{"formula": "Pt9AuSn2", "sg": "P4/mmm, tetragonal", "case": "(001) plane strained biaxially by +2%", "xc": "HSEsol", "average DOS within approximately ±0.4 eV of the Fermi level [states/eV per atom]": 0.621, "mean in-plane stress σ_∥ (positive = tensile) [GPa]": 2.777}
{"formula": "PbRuO3", "sg": "Pnma", "case": "at 8 GPa", "xc": "DFT (r2SCAN)", "average DOS within approximately ±0.4 eV of the Fermi level [states/eV per atom]": 0.346, "spin polarization near E_F [%]": -58.77, "highest spin magnetic moment among all atomic sites [μ_B]": 1.194}
{"formula": "Au8Ag3", "sg": "C2/m, monoclinic", "case": "(001) plane strained biaxially by +1.5%", "xc": "DFT (LDA)", "remark": "doubtful: the k-mesh, or the interpolation on it, may be too coarse", "average DOS within approximately ±0.4 eV of the Fermi level [states/eV per atom]": 0.273}
{"formula": "La2Cu2O5", "sg": "Pbam, orthorhombic", "case": "(001) plane strained biaxially by +2.4%", "xc": "DFT-PBEsol", "average DOS within approximately ±0.4 eV of the Fermi level [states/eV per atom]": 0.257, "energy difference ΔE with respect to the unstrained lattice [meV/atom]": 9.925, "mean in-plane stress σ_∥ (positive = tensile) [GPa]": 4.935}